{"compound": "gaseous Ni(CO)3(CNMe)", "system": "name: tricarbonyl(methyl isocyanide)nickel", "method": "ωB97M-V//ωB97X-D3(BJ)", "remark": "the ion is at best metastable", "C 2p share of the extra electron's orbital in the relaxed anion [%]": 66, "N 2p share of the extra electron's orbital in the relaxed anion [%]": 10, "O 2p share of the extra electron's orbital in the relaxed anion [%]": 8, "C 2s share of the extra electron's orbital in the relaxed anion [%]": 4, "share of the extra electron's orbital in the relaxed anion that lies outside the free atoms' occupied shells [%]": 5, "root-mean-square radius of the extra electron's orbital in the relaxed anion [Å]": 2.2}
{"compound": "5-layer stack of WSe2 in AbA BcB CaC AbA CaC stacking", "system": "stacking written from the bottom layer up, anion sites capitalized", "method": "HSE06 on r²SCAN+rVV10 geometries", "remark": "not checked against measurements", "mean electrostatic potential at layer 2's atoms minus layer 1's (from the bottom) [mV]": -37.2, "mean electrostatic potential at layer 3's atoms minus layer 2's (from the bottom) [mV]": -45.9, "mean electrostatic potential at layer 4's atoms minus layer 3's (from the bottom) [mV]": -45.0, "mean electrostatic potential at layer 5's atoms minus layer 4's (from the bottom) [mV]": 35.9}
{"compound": "gas-phase reaction PH2(CF3) → PH + CHF3", "method": "r²SCAN-D4//PBE0-D3(BJ)", "remark": "not checked against measurements", "reaction enthalpy at 298 K [kJ/mol]": 178.6}
{"compound": "hexafluoroacetylacetone (enol) adsorbed on bare β-Ga2O3(010)", "system": "coverage 0.73 per nm², intact", "method": "ωB97M-V//r²SCAN+rVV10", "remark": "not checked against measurements; the surface is metastable, as it has a lower form; at best metastable, as a reacted form is lower in r2SCAN+rVV10; a bond of the surface opens", "adsorption energy (negative if bound) [eV]": -2.66}
{"compound": "Ga on Se's site in free-standing monolayer 2H-MoSe2", "method": "r²SCAN+rVV10 + SOC", "remark": "such values missed their lab check", "transition level above valence band (+1/0) [eV]": 0.04, "transition level below conduction band (+1/0) [eV]": 1.42, "transition level relative to the vacuum level (+1/0) [eV]": -5.44, "transition level above valence band (0/-1) [eV]": 0.81, "transition level below conduction band (0/-1) [eV]": 0.66, "transition level relative to the vacuum level (0/-1) [eV]": -4.67}
{"compound": "2×1 reconstruction of the clean Si(001) surface", "system": "reaction Sb (adatom) + Si (top layer) → Sb (top layer) + Si (adatom) (an adatom's exchange into the top layer), surface supercell of 2.36 nm²", "method": "RPBE//r²SCAN+rVV10", "remark": "not checked against measurements; a bare dimer is flat rather than buckled in some state; its electronic state is in doubt; other bonds change too", "activation barrier [eV]": 1.63, "reverse barrier [eV]": 1.36}
{"compound": "TiC", "space_group": "Fm-3m", "system": "randomly placed N atoms on C sites, 12.0 per 100 lattice sites, or 24% of the C sites", "method": "LDA on PBEsol geometries", "density of states at the Fermi level [states/(eV atom)]": 0.23}
{"compound": "surface dissociation step TiNBr3* + * → TiNBr2* + Br* on N/Ti-terminated TiN(100)", "method": "r²SCAN+rVV10//rev-vdW-DF2", "remark": "this method puts whole depositions too far uphill", "reaction energy (each species adsorbed separately) [eV]": 0.21}
{"compound": "cubic diamond (carbon)", "system": "Fe_i defect, charge state +1, 1 unpaired electron, free-carrier scattering neglected, defect concentration 1 × 10²⁰ cm⁻³", "method": "HSE06 (partly with r²SCAN force constants) + T-matrix and Boltzmann transport", "remark": "the same calculation in r2SCAN missed its lab check on dopants that give free carriers; leaves out scattering by the defect's spin or reorientation; from a small supercell, whose images affect the defect strongly", "lattice thermal conductivity at 300 K (with only the defect's force-constant change, as if it had no mass) [W/(m K)]": 494}
{"compound": "gaseous Co(NH2)⁺", "system": "quartet, cation of: amidocobalt", "method": "ωB97X-D3(BJ)", "Co-N distance [Å]": 1.776}
{"compound": "GaN (wurtzite), In content 4.17% of cation sites", "system": "zero external stress, random alloy modelled by one Ga46In2N48 SQS", "method": "r2SCAN", "remark": "not checked against measurements", "longitudinal sound speed along c at open circuit [km/s]": 8.00}
{"compound": "gas-phase dissociative ionization e⁻ + SiMe3Br → SiMe3⁺ + Br + 2 e⁻", "method": "B2GP-PLYP-D3(BJ)//ωB97X-D3(BJ)", "remark": "not checked against measurements", "thermochemical threshold energy at 0 K [eV]": 10.45}
{"compound": "bare Cu(111) slab", "system": "reaction HfCl4 → HfCl3* + Cl* at a full inhibitor layer of hexafluoroacetylacetone (enol) (bound by Hhfac → C5HO2F6* + ½ H2; 2.7 per nm²), supercell area of 1.48 nm²", "method": "rev-vdW-DF2//r²SCAN+rVV10", "remark": "not checked against measurements; the inhibitors move aside, over an unknown barrier; the top may be a constrained point on the way into the layer", "transition-state energy (relative to the separated reactants) [eV]": 0.70, "shift of the transition-state energy by the inhibitor (inhibited less uninhibited surface, each at its best site) [eV]": 1.34}
{"compound": "w-ZnO with a 180° domain wall on (31-40)", "system": "array of kinks spaced 3.5 cells apart on an IDB*, wall moves as the kinks move, -1% equibiaxial strain in the (0001) plane", "method": "PBEsol", "remark": "not checked against measurements", "wall energy [mJ/m²]": 190.8, "barrier for the whole wall to move one step [mJ/m²]": 72.9, "change in polarization across the wall [μC/cm²]": 179.2}
{"compound": "amorphous Ga-Zn-O with Ga:Zn = 1:5", "system": "O atom (bonded to 4 Zn at 1.91 to 2.05 Å), pristine structure from quench run 1", "method": "r2SCAN", "remark": "such values missed their lab check; a learned potential made the glass", "quadrupole coupling C_Q of ¹⁷O [MHz]": 1.85, "field-gradient asymmetry η": 0.47}
{"compound": "diplatinum silicide (Pt2Si)", "space_group": "I4/mmm, tetragonal", "system": "(110) surface, outer planes as cut: Pt2/Si/Pt2/Si at depths of 0.0/1.4/2.8/4.2 Å, axes: 4.0 × 4.0 × 6.0 Å", "method": "r²SCAN+rVV10//rev-vdW-DF2", "remark": "not checked against measurements", "surface energy (at mid-range chemical potentials) [J/m2]": 2.64}